Calculated properties

According to r2SCAN+rVV10, Ba$_2$O$_4$Ta in I4/mmm ([001] axis strained uniaxially by +0.8%) has a cell volume per atom of 15.9 Å³ per atom.